Q: What does MACE-MPA-0 (machine-learned potential) give for a neutral As-on-In antisite defect in AlInPAs (space group R3m, No. 160) (28-atom cell, from the pure elements)?
A: The defect formation enthalpy ΔHf is 1.58 eV.

Task: estimate the PBEsol result for a neutral vacant Ge site (next to 2 S and 1 Se) in a sheet of ordered GeS0.5Se0.5 (36-atom cell, from the pure elements).
Answer: defect formation enthalpy ΔHf 0.79 eV

Task: estimate the PBEsol result for a neutral S-on-Ta antisite defect in MoTaS3Se (space group P3m1, No. 156) (24-atom cell, from the pure elements) (remark: doubtful: it includes the strain energy of another functional's geometry).
Answer: defect formation enthalpy ΔHf 4.31 eV

Task: estimate the LDA result for a neutral vacant O site (site 1 of 2) in SnO2 (space group Cmmm, No. 65) (under -2.4% of biaxial strain in the (110) plane, 24-atom cell, O-rich) (remark: doubtful: it includes the strain energy of another functional's geometry).
Answer: defect formation enthalpy ΔHf 4.55 eV